Calculated properties

| compound | space group | system | functional | result |
|---|---|---|---|---|
| monoclinic Nb₂PdS₄ | C2/m, #12 | - | HSE06 | DOS within ~0.2 eV of E_F 0.235 states/eV per atom |
| rhombohedral Na₂Hg₂CaBi₂ | R-3m, #166 | - | vdW-DF-C09 | DOS within ~0.2 eV of E_F 0.326 states/eV per atom; elastic stiffness constant C11 43.75 GPa; elastic stiffness constant C12 48.76 GPa; elastic stiffness constant C13 17.97 GPa; elastic stiffness constant C33 44.35 GPa; elastic stiffness constant C44 10.72 GPa |
| hexagonal PtPd₅ | P-62m, #189 | on the lattice of PtAg5 | BEEF-vdW | DOS within ~0.2 eV of E_F 2.971 states/eV per atom |
| monoclinic NbSn₂Se₆ | C2/m, #12 | - | HSE06+D3(BJ) | DOS within ~0.2 eV of E_F 0.118 states/eV per atom |
| cubic ZrCo₂Ga | Fm-3m, #225 | on the lattice of ZrPd2Ga | SOGGA | DOS within ~0.2 eV of E_F 0.503 states/eV per atom; average v_F 3.239 10⁵ m/s; spin polarisation near the Fermi level 61.67 %; largest atomic spin magnetic moment 0.691 μ_B |
| orthorhombic WTi₂Si₃ | Amm2, #38 | - | LDA | DOS within ~0.2 eV of E_F 0.472 states/eV per atom |
| K3MoS4 | I-43m | - | vdW-DF-cx | DOS within ~0.2 eV of E_F 0.603 states/eV per atom; spin polarisation near the Fermi level 49.13 %; largest atomic spin magnetic moment 0.477 μ_B |
| rhombohedral ZrMnZn₃Hg | R3m, #160 | +2.4% uniaxial strain along [0001] | r²SCAN | DOS within ~0.2 eV of E_F 0.654 states/eV per atom; spin polarisation near the Fermi level -27.09 %; largest atomic spin magnetic moment 3.856 μ_B |
| tetragonal TaCo₂Ni | I-4m2, #119 | +3% shear strain between [100] and [001] | WC | DOS within ~0.2 eV of E_F 0.873 states/eV per atom; average v_F 2.235 10⁵ m/s; spin polarisation near the Fermi level -50.98 %; largest atomic spin magnetic moment 0.925 μ_B |
| tetragonal LaPd₅Al₄ | P4/mmm, #123 | - | LDA | DOS within ~0.2 eV of E_F 0.364 states/eV per atom |
| cubic Pt₃Al | Pm-3m, #221 | +1.6% biaxial strain in the (110) plane | MN12-SX | DOS within ~0.2 eV of E_F 0.489 states/eV per atom; average v_F 5.358 10⁵ m/s |
| tetragonal TiRu₈ | I4/mmm, #139 | - | PBEsol | DOS within ~0.2 eV of E_F 1.089 states/eV per atom |